Simulation summary

isotropic Eliashberg theory in PBEsol, with spin-orbit coupling run on Sr3Ir4Ga4 (space group #217) finished: superconducting critical temperature T_c (isotropic Migdal–Eliashberg, SOC included) = 1.0 K
isotropic Eliashberg theory in PBEsol, with spin-orbit coupling run on Ir3Cu (space group #221) finished: superconducting critical temperature T_c (isotropic Migdal–Eliashberg, SOC included) = 10.5 K
isotropic Eliashberg theory in PBEsol, with spin-orbit coupling run on Ca3Pt7B2 (space group #166) finished: superconducting critical temperature T_c (isotropic Migdal–Eliashberg, SOC included) = 0.0 K
isotropic Eliashberg theory in PBEsol, with spin-orbit coupling run on La2ZnBi4 (space group P-4m2) finished: superconducting critical temperature T_c (isotropic Migdal–Eliashberg, SOC included) = 0.0 K
isotropic Eliashberg theory in PBEsol, with spin-orbit coupling run on Ta2Te2S (space group #11) finished: superconducting critical temperature T_c (isotropic Migdal–Eliashberg, SOC included) = 1.1 K